Q: What does BLYP+D3 give for a (100)-oriented surface of CdSb-type ZnAs (8.6 Å film)?
A: The electron affinity is 4.04 eV.

Task: estimate the PET-MAD-S 1.6 (machine-learned potential) result for HfSiC2 [Cm].
Answer: formation energy -0.23 eV/atom

Q: What does PET-OMAD-S (machine-learned potential) give for monoclinic WTaGe2Si2 [C2/m, monoclinic] (remark: without LO-TO splitting)?
A: The highest zone-center phonon is 342 cm-1.

Q: What does GGA-PBEsol give for the neutral Pt self-interstitial (Pt_i) in rhombohedral Pt2KS3 [R-3m, rhombohedral] (24-atom cell, from the pure elements)?
A: The formation energy is 0.95 eV.

Task: estimate the PBE0@PBE result for triclinic SnNa8GeO6 [P1, triclinic].
Answer: computed band gap 3.35 eV

Task: estimate the r2SCAN meta-GGA result for CoNiSi4 [R-3m].
Answer: lattice constant a 3.768 Å and lattice constant c 18.50 Å

Q: What does GGA-PBEsol give for the (001) surface of PdNiSi2 [P21/m] (17.5 Å film)?
A: The work function is 4.65 eV.

Q: What does rev-vdW-DF2 give for a neutral Mo-site vacancy (V_Mo) (next to 6 Se) in monoclinic Mo2W2SSe7 [Pm, monoclinic] (24-atom cell, from the pure elements)?
A: The formation energy is 4.79 eV.